DFT results

## near-interfacial Ge DB with three back bonds to Si in a stack of SiO₂ on strain-relaxed (001) Si₀.₇₅Ge₀.₂₅, 0.5 Å into the Si0.75Ge0.25 from interface 2, total charge 0, reaction: Ge• + H2 → Ge-H + H
HSE06 hybrid DFT results
remark: one path at one site in one model; the released atom ends up bonded, not free; the reactants have a lower arrangement; this method missed its lab check
IS energy referenced to the separated reactants, neutral dangling bond and gas-phase H₂: 0.79 eV

## aqueous cleavage of the Si-N bond of Si(NH2)3-NH2 (a cluster model of silicon nitride) by HO2⁻ (keeping its O-O bond), 3 further explicit waters, etchant at 1 mol/L, associative path
LC-ωPBE-D3(BJ)/SMD//B3LYP-D4 results
remark: this method missed its lab check; the change with temperature is unreliable; ωB97M-V's Si-N barriers are far below those from measured etch rates
log10(k_Eyring/s⁻¹) per bond at 80 °C with 1 mol/L etchant: 3.8

## F loss from CF₃I⁺ to give CF₂I⁺ in the gas phase
ωB97M-V//ωB97X-D3(BJ) results
remark: not checked against measurements
E_diss at 0 K: 3.05 eV

## conversion of [SiH₂(BH₃)(SiH₂OH)]⁻ and H₂O₂ to [SiH₂(BH₃)(OSiH₂OH)]⁻ and H₂O in water, undissociated molecules at 1 mol/L in pure water, no explicit solvent
LC-ωPBE-D3(BJ)/SMD//B3LYP-D4 results
remark: checked against only a few measurements
free energy of reaction ΔGr (T = 25 °C): -522.5 kJ/mol

## the reaction cyclo[CH(O)CH2CH2CHCHCH2CH2CH]* + O* → cyclo[CCH2CH2CHCH(O)CH2CH2CH]* + OH* on Ir(211)
r2SCAN+rVV10//rev-vdW-DF2 results
remark: the same calculation in rev-vdW-DF2 missed its lab check; a lower path, on which other bonds change too, may exist
Ea relative to separately adsorbed reactants: 1.91 eV

## wz-AlN, (0001) film at 0% biaxial strain, single domain
DFT (PBEsol) results
remark: not checked against measurements
d33,f along the film normal: 4.48 pm/V

## amorphous SiO2 with 4.1 OH per nm², band of the symmetric C-H stretch of CH3 bonded to N (4 modes per cell) at the reacting site before the step O-H* + O-Hf(C5H5)(NMe2)2* → (O)2Hf(C5H5)(NMe2)* + HNMe2 (earlier: HfCp(NMe2)3 binds at O-H and loses NMe2 as HNMe2), 1.5 nm² cell
DFT (PBEsol) results
remark: such values missed their lab check in r2SCAN+rVV10; one small patch, and a learned potential made the glass
intensity-weighted mean harmonic frequency: 2885 cm⁻¹

## acetylacetonate-loss step Al(C5H7O2)I2* → AlI₂* + C5H7O2* on CoAl(110) (mixed Al/Co termination), acac: acetylacetonate
r2SCAN+rVV10//rev-vdW-DF2 results
remark: the same calculation in rev-vdW-DF2 missed its lab check; an adsorbate has partly split; the program warned about an electronic state; the barrier may be far too high, as the path may not begin at the reactant's lowest pose; the slab's lower magnetic state isn't used
reaction barrier measured from the adsorbed reactant: 1.62 eV

## wurtzite GaN with Sc on 41.7% of the cation sites, (0001) film at +2% biaxial strain, one quasi-random Ga28Sc20N48 cell
DFT (PBEsol) results
remark: not checked against measurements
clamped static relative permittivity perpendicular to the c axis: 11.96
static relative permittivity εr along c at constant strain: 16.95

## gas-phase reaction V(NtBu)(OEt)3 → V(NtBu)(OEt)2 + OEt
CCSD(T)//PBE0-D3(BJ) results
remark: not checked against measurements
bond dissociation enthalpy, ΔH_298: 375.6 kJ/mol

## amorphous multicomponent oxide with In, Ga and Zn cations in a mole ratio of 3:1:1, O atom (bonded to 3 In and 1 Zn at 1.90 to 2.26 Å), defect-free, quenched sample 2
HSE06 on r2SCAN geometries results
remark: such values missed their lab check; a learned potential made the glass
¹⁷O quadrupolar coupling constant C_Q: -1.63 MHz

## Ni interstitial within a freestanding 2H-MoTe₂ monolayer
rev-vdW-DF2 results
remark: not checked against measurements
binding energy of the free neutral atom to the sheet (positive if bound): 4.05 eV